{"compound": "hydroxylated anatase TiO2(001) surface (4.7 terminal OH/nm²)", "system": "surface Ti atom (bonded to 5 O, and to S of the adsorbate; 1.6 Å below the adsorbate-free surface's top heavy atom) beside intact adsorbed MeSH, surface concentration Γ = 0.78 nm⁻²", "method": "PBEsol ΔSCF on r²SCAN+rVV10 geometries", "remark": "its lab check passed, but had no case like this; the real surface's full reconstruction is left out; less sure for a transition metal in a compound", "E_B(Ti 2p3/2) − E_B(substrate Ti 2p3/2) [eV]": -0.16}